| compound | symmetry | case | method | result |
|---|---|---|---|---|
| Fe9HfY2 | R-3m, no. 166 | - | r2SCAN meta-GGA | NN Fe–Fe separation 2.43 Å; closest Hf–Fe contact distance 2.93 Å; closest Y–Fe contact distance 2.95 Å |
| Sn2Au3Ca3 | Cmcm, no. 63 | 119Sn Mössbauer parameters | r2SCAN meta-GGA | Sn IS vs. CaSnO3 or SnO2 1.92 mm/s; Mössbauer quadrupole splitting of tin -0.82 mm/s; EFG tensor eigenvalue Vzz for Sn 9.83 ×10²¹ V/m²; ηQ(Sn) 0.18 |